First-principles data

Q: What does HSE06-D3(BJ)//r2SCAN+rVV10 with a ωB97M-V cluster correction give for the etch step (*Si)SiCl3 + H2O(g) → *SiH + SiCl3(OH)(g) (H2O breaking the last Si-Si back bond; once the site has reacted with 2 Cl2) on Si(100)-(2×1), with one Cl on each dimer atom (1.18 nm² cell) (remark: not checked against measurements; includes the strain of a crowded layer)?
A: The adsorption energy ΔE_ads of the unreacted species (more negative = more strongly bound) is -0.10 eV.

Task: estimate the rev-vdW-DF2//r2SCAN+rVV10 result for the ligand transfer F* + Al(CH3)3 → CH3* + AlF(CH3)2, which hands CH3 to a top Al atom (originally bonded to 3 O and 3 F; already with 2 CH3 in place of as many F) on fluorinated α-Al2O3(0001) with 15.3 F/nm² (surface unit cell of 1.37 nm²) (remark: not checked against measurements).
Answer: adsorption energy E_ads prior to reaction, with negative values for exothermic adsorption -0.42 eV